| Compound | Case | Method | Remark | Result |
|---|---|---|---|---|
| amorphous InGaZnO4 of low density (5.53 g/cm³) | Ga atom (bonded to 4 O; 3.68 Å from the defect) at an O vacancy holding two H (charge 0; as two H on metals; the missing O was bonded to 2 In, 1 Ga and 1 Zn; nearest metals Ga at 1.7 Å, Zn at 2.1 Å, In at 2.5 Å, In at 2.8 Å and Ga at 2.9 Å) | r2SCAN | not checked against measurements; a learned potential made the glass; with the core hole its sign may differ | initial-state ΔBE(Ga 1s) vs. the Ga mean in the defect-free film 0.01 eV; initial-state gallium 1s core-electron binding energy minus that of the same atom without the defect -0.14 eV |
| H12Si108 model of a-Si:H with 10% H | reaction Si-Si + NH3 → Si-NH2 + H-Si of one molecule with one Si-Si bond, at one 2.48 Å bond picked for a low transition state, with the attacked Si bonded to 1 H and 3 Si, and the leaving Si to 4 Si at angles of 101°, 118° and 126° to the bond | r2SCAN+rVV10 | this method missed its lab check on reaction energies; a learned potential made the glass; some cells of the glass have a lower form | energy of the product minus that of the free molecule plus the empty glass -0.60 eV |